Simulation summary

* Na3MgHP2O8 (space group P-1): r²SCAN with spin–orbit coupling valence-band spin-splitting energy 0.00 meV, spin-splitting parameter α of the valence band 0.00 eV Å, spin-splitting energy ΔE (CB) 0.00 meV, linear spin-splitting coefficient of the conduction band 0.00 eV Å
* orthorhombic Na1 Nb2 O8 P1 (space group P2₁2₁2₁, orthorhombic): r²SCAN with spin–orbit coupling valence-band spin-splitting energy 0.00 meV, spin-splitting energy ΔE (CB) 0.00 meV
* monoclinic C₁₀H₁₁BrO₂ (space group P2₁, monoclinic): r²SCAN with spin–orbit coupling valence-band spin-splitting energy 0.00 meV, spin-splitting parameter α of the valence band 0.07 eV Å, spin-splitting energy ΔE (CB) 0.00 meV
* Li3BaSb2 (space group C2/m): r²SCAN with spin–orbit coupling valence-band spin-splitting energy 0.00 meV, spin-splitting parameter α of the valence band 0.00 eV Å, spin-splitting energy ΔE (CB) 0.00 meV, linear spin-splitting coefficient of the conduction band 0.00 eV Å
* rhombohedral At1 B12 H12 Rb3 (space group R-3m, rhombohedral): r²SCAN with spin–orbit coupling valence-band spin-splitting energy 0.00 meV, spin-splitting parameter α of the valence band 0.00 eV Å, spin-splitting energy ΔE (CB) 0.00 meV, linear spin-splitting coefficient of the conduction band 0.00 eV Å
* C18H12N2S2 (space group C2): r²SCAN with spin–orbit coupling valence-band spin-splitting energy 0.00 meV, spin-splitting energy ΔE (CB) 0.00 meV
* RbKGa2F8 (space group I-4): r²SCAN with spin–orbit coupling valence-band spin-splitting energy 0.00 meV, spin-splitting energy ΔE (CB) 0.00 meV
* monoclinic C₁₀H₁₈O₂ (space group C2, monoclinic): r²SCAN with spin–orbit coupling valence-band spin-splitting energy 0.00 meV, spin-splitting energy ΔE (CB) 0.00 meV
* hexagonal F22 O2 Sr1 Zr6 (space group P6₃mc, hexagonal): r²SCAN with spin–orbit coupling valence-band spin-splitting energy 0.00 meV, spin-splitting energy ΔE (CB) 0.00 meV
* monoclinic C₇H₆ClN₅ (space group P2₁/c, monoclinic): r²SCAN with spin–orbit coupling valence-band spin-splitting energy 0.00 meV, spin-splitting parameter α of the valence band 0.00 eV Å, spin-splitting energy ΔE (CB) 0.00 meV, linear spin-splitting coefficient of the conduction band 0.00 eV Å
* triclinic C₁₂H₁₄N₄O₆Zn (space group P-1, triclinic): r²SCAN with spin–orbit coupling valence-band spin-splitting energy 0.00 meV, spin-splitting parameter α of the valence band 0.00 eV Å, spin-splitting energy ΔE (CB) 0.00 meV, linear spin-splitting coefficient of the conduction band 0.00 eV Å
* triclinic Cs1 Se3 Ti1 (space group P-1, triclinic): r²SCAN with spin–orbit coupling valence-band spin-splitting energy 0.00 meV, spin-splitting parameter α of the valence band 0.00 eV Å, spin-splitting energy ΔE (CB) 0.00 meV, linear spin-splitting coefficient of the conduction band 0.00 eV Å